MnCoNi6 (space group P4/mmm), +1.5% uniaxial strain along [001] | PET-OMat-S (machine-learned potential) | energy relative to the unstrained cell: 1.154 meV/atom | uniaxial stress, positive in tension: 2.281 GPa
Bi₃SbSe₃Te₃ (space group R3m), strained +3% in shear between [112̄0] and [11̄00] | PBE+D3(BJ) | energy relative to the unstrained cell: 2.585 meV/atom | shear stress: 0.910 GPa
zinc blende Si₀.₅Ge₀.₅, +1.5% (001) biaxial strain | PBEsol | energy relative to the unstrained cell: 4.349 meV/atom | mean in-plane stress, positive in tension: 2.124 GPa
ordered GaP₀.₇₅Sb₀.₂₅ (space group Amm2), under uniaxial strain of +1% in the [100] direction | RPBE | energy relative to the unstrained cell: 0.751 meV/atom | uniaxial stress, positive in tension: 0.967 GPa
ordered Ta₀.₅Nb₀.₅P (space group Imm2), +2% (001) biaxial strain | PBE | energy relative to the unstrained cell: 14.24 meV/atom | mean in-plane stress, positive in tension: 7.045 GPa
Ba2SnPbO6 (space group P4/mmm), -3% biaxial strain in the (100) plane | PET-MAD-S 1.6 (machine-learned potential) | energy relative to the unstrained cell: 27.13 meV/atom | mean in-plane stress, positive in tension: -10.23 GPa
Sn₂In₃ (space group Fmmm), +1.6% (001) biaxial strain | PBEsol (remark: doubtful) | energy relative to the unstrained cell: 1.580 meV/atom
GeSiCSn (space group P3m1), +2.4% (0001) biaxial strain | PBE | energy relative to the unstrained cell: 14.15 meV/atom | mean in-plane stress, positive in tension: 4.727 GPa
NaInO (space group P4/mmm), -1.5% (001) biaxial strain | CHGNet 0.3.0 (machine-learned potential) | energy relative to the unstrained cell: 2.298 meV/atom | mean in-plane stress, positive in tension: -0.523 GPa
TaTiO₄ (space group P4̄2₁m), -0.75% (001) biaxial strain | MACE-MPA-0 (machine-learned potential) | energy relative to the unstrained cell: 1.146 meV/atom | mean in-plane stress, positive in tension: -2.154 GPa
ordered W₀.₅Mo₀.₅SSe, freestanding sheet, +0.8% in-plane biaxial strain | PET-OMat-S (machine-learned potential) | energy relative to the unstrained cell: 1.687 meV/atom | mean in-plane stress, positive in tension: 1.090 N/m
tetrataenite (FeNi), strained +3.6% in shear between [110] and [001] | EAM (force field) | energy relative to the unstrained cell: 13.82 meV/atom | shear stress: 11.83 GPa
CuNiCo (space group C2), -4.5% (010) biaxial strain | PBEsol (remark: doubtful) | energy relative to the unstrained cell: 54.68 meV/atom
SnSiGe (space group Cm), +1.6% biaxial strain in the (100) plane, other dimensions held | SevenNet-l3i5 (machine-learned potential) | energy relative to the unstrained cell: 5.297 meV/atom | mean in-plane stress, positive in tension: 1.956 GPa
ordered Mg₀.₇₅Zn₀.₂₅O (space group C2/m), +1.5% biaxial strain parallel to (001), zero out-of-plane strain | PET-OMat-S (machine-learned potential) | energy relative to the unstrained cell: 4.761 meV/atom | mean in-plane stress, positive in tension: 5.017 GPa
ferroelectric LiNbO3 (space group R3c), +1.5% biaxial strain in the (11-20) plane | PET-OMat-S (machine-learned potential) | energy relative to the unstrained cell: 3.030 meV/atom | mean in-plane stress, positive in tension: 2.920 GPa
ordered Ta₀.₅Nb₀.₅N (space group P6̄), -2.4% (0001) biaxial strain | PET-OMat-S (machine-learned potential) | energy relative to the unstrained cell: 27.09 meV/atom | mean in-plane stress, positive in tension: -15.99 GPa
SrMgSe2 (space group R-3m), +1.5% biaxial strain in the (0001) plane, other dimensions held | PBEsol | energy relative to the unstrained cell: 4.046 meV/atom | mean in-plane stress, positive in tension: 1.757 GPa
CoVO4 (space group Cmmm), +1% biaxial strain in the (010) plane | CHGNet 0.3.0 (machine-learned potential) | energy relative to the unstrained cell: 1.646 meV/atom | mean in-plane stress, positive in tension: 2.578 GPa
Hf4WC5 (space group R-3m), +0.8% uniaxial strain along [0001] | PET-MAD-S 1.6 (machine-learned potential) | energy relative to the unstrained cell: 0.830 meV/atom | uniaxial stress, positive in tension: 2.845 GPa
3C-SiC (space group F4̄3m), +2% (111) biaxial strain | GFN1-xTB (tight binding) | energy relative to the unstrained cell: 13.36 meV/atom | mean in-plane stress, positive in tension: 9.195 GPa
ordered Sn₀.₅Ge₀.₅O₂ (space group Pmn2₁), -2% (010) biaxial strain | rigid-ion Morse (force field) | energy relative to the unstrained cell: 10.68 meV/atom | mean in-plane stress, positive in tension: -8.193 GPa
ScAlO3 (space group C2/m), -1.5% uniaxial strain along [100] | PET-OMat-S+D3(BJ) (machine-learned potential) | energy relative to the unstrained cell: 1.468 meV/atom | uniaxial stress, positive in tension: -2.726 GPa
ordered Ta₀.₅Nb₀.₅VO₅ (space group Pm), +1.2% (100) biaxial strain | PBEsol | energy relative to the unstrained cell: 3.921 meV/atom | mean in-plane stress, positive in tension: 3.948 GPa